Computed values

Formula & System & Theory & Remark & Result \\
\hline
bare w-ZnO(10$\bar{1}$0) & Si atom (in C3H9Si; bonded to 3 C, and to O of the surface) of reacted SiMe3Cl (split into C3H9Si (on O) and Cl (on Zn)), coverage 0.75 × 10¹⁴ cm⁻² & PBEsol ΔSCF on r²SCAN+rVV10 geometries & its lab check passed, but had no case like this; other products may be lower & binding energy E$_b$ of the silicon 2p3/2 level with respect to the vacuum level of the surface without adsorbates (calibrated to one measured line) 106.03 eV \\
bare β-Si3N4(10-10) & surface Si atom (bonded to 3 N, and to Cl of the adsorbate; 0.4 Å above the adsorbate-free surface's top heavy atom; Si-N 1.70 to 1.73 Å, Si-adsorbate Cl 2.04 Å) beside reacted SiCl4 (split into Cl2Si (on N) and 2 × Cl (on Si)), coverage 0.76 per nm² & r²SCAN ΔSCF on r²SCAN+rVV10 geometries & its lab check passed, but had no case like this; other products may be lower & binding energy E$_b$ of the silicon 2p3/2 level with respect to the vacuum level of the surface without adsorbates (calibrated to one measured line) 107.93 eV; Si 2p3/2 chemical shift referenced to the substrate's own Si 2p3/2 line 0.54 eV; Si 2p3/2 CLS in the initial-state approximation, relative to the substrate peak 0.42 eV; final-state component of the Si 2p3/2 CLS (referenced to the substrate line) 0.12 eV \\
amorphous SiO$_2$ with a surface fluorine density of 4.1 nm⁻² & surface Si atom (bonded to 3 O, and to C of the adsorbate; 3.3 Å below the adsorbate-free surface's top heavy atom) beside reacted CF2 (inserted into a surface Si-O bond), coverage 0.69 × 10¹⁴ cm⁻² & r²SCAN ΔSCF on r²SCAN+rVV10 geometries & its lab check passed, but had no case like this; one small patch, and a learned potential made the glass; the surface is metastable, as it has a lower form; other products may be lower & binding energy E$_b$ of the silicon 2p3/2 level with respect to the vacuum level of the surface without adsorbates (calibrated to one measured line) 108.94 eV; Si 2p3/2 chemical shift referenced to the substrate's own Si 2p3/2 line -0.56 eV; Si 2p3/2 CLS in the initial-state approximation, relative to the substrate peak -0.37 eV; final-state component of the Si 2p3/2 CLS (referenced to the substrate line) -0.19 eV \\
Ge(100)-(2×1) slab with one OH at the same end of every dimer in a row and one H at the opposite end & Si atom (in C4H13N2Si; bonded to H and 2 N, and to O of the surface) of the adsorbed product of the step O-H* + SiH(NMe2)3 → O-SiH(NMe2)2* + HNMe2, coverage 0.78 × 10¹⁴ cm⁻² & HSE06 ΔSCF on r²SCAN+rVV10 geometries & its lab check passed, but had no case like this; the product may have lower forms & binding energy E$_b$ of the silicon 2p3/2 level with respect to the vacuum level of the surface without adsorbates (calibrated to one measured line) 105.78 eV \\
bare 4H-SiC(11-20) & surface Si atom (bonded to 3 C, and to S of the adsorbate; 0.1 Å above the adsorbate-free surface's top heavy atom) beside reacted H2S (split into SH (on Si) and H (on C)), coverage 0.93 per nm² & r²SCAN ΔSCF on r²SCAN+rVV10 geometries & its lab check passed, but had no case like this; other products may be lower & binding energy E$_b$ of the silicon 2p3/2 level with respect to the vacuum level of the surface without adsorbates (calibrated to one measured line) 105.51 eV; Si 2p3/2 chemical shift referenced to the substrate's own Si 2p3/2 line -0.02 eV; Si 2p3/2 CLS in the initial-state approximation, relative to the substrate peak -0.22 eV; final-state component of the Si 2p3/2 CLS (referenced to the substrate line) 0.20 eV \\
bare Cu2O(111) & Si atom (bonded to 3 C and Cl) of intact adsorbed SiMe3Cl, coverage 0.81 per nm² & r²SCAN ΔSCF on r²SCAN+rVV10 geometries & its lab check passed, but had no case like this; another termination may be more stable; the surface is metastable, as it has a lower form; includes a rearrangement of the slab; at best metastable, as a reacted form is lower; less sure, as electrons probably drifted into a level that the hole pulls down & binding energy E$_b$ of the silicon 2p3/2 level with respect to the vacuum level of the surface without adsorbates (calibrated to one measured line) 106.90 eV \\
bare MgO(100) & Si atom (in Cl3Si; bonded to 3 Cl, and to O of the surface) of the adsorbed product of the step Si2Cl6 → SiCl3* + SiCl3* (SiCl3 = trichlorosilyl), coverage 0.71 per nm² & r²SCAN ΔSCF on r²SCAN+rVV10 geometries & its lab check passed, but had no case like this; the product may have lower forms & binding energy E$_b$ of the silicon 2p3/2 level with respect to the vacuum level of the surface without adsorbates (calibrated to one measured line) 108.24 eV \\
chlorine-passivated Si(100)-2×1 surface with a single Cl on every dimer atom & surface Si atom (bonded to 3 Si, and to Si of the adsorbate; 1.9 Å below the adsorbate-free surface's top heavy atom) beside reacted SiF2 (turned into ClF2Si (with Cl from the slab, on Si)), coverage 0.85 × 10¹⁴ cm⁻² & PBEsol ΔSCF on r²SCAN+rVV10 geometries & its lab check passed, but had no case like this; other products may be lower & binding energy E$_b$ of the silicon 2p3/2 level with respect to the vacuum level of the surface without adsorbates (calibrated to one measured line) 105.11 eV; Si 2p3/2 chemical shift referenced to the substrate's own Si 2p3/2 line 0.11 eV \\